First-principles data

1. interstitial C at the coincidence interface of Al3Sc(111) with two sheets of graphene, one solute atom per 0.87 nm², matched at 3:16 surface cells, rotated by 30°, graphene strained by 1.8% and 1.8%: r2SCAN+rVV10 (remark: not checked against measurements; an idealized interface, with no sites tried inside the graphene) E_seg,min (bulk interstitial reference in Al₃Sc, negative = bound) -0.64 eV
2. free pair of neutral helium and arsenic atoms, lowest electronic state found, relative to the separate atoms: scalar-relativistic MP2 (remark: not checked against measurements) interaction energy at a separation of 2.2 Å 0.566 eV, interaction energy at a separation of 2.4 Å 0.305 eV, interaction energy at a separation of 2.6 Å 0.160 eV, interaction energy at a separation of 2.8 Å 0.082 eV, interaction energy at a separation of 3 Å 0.040 eV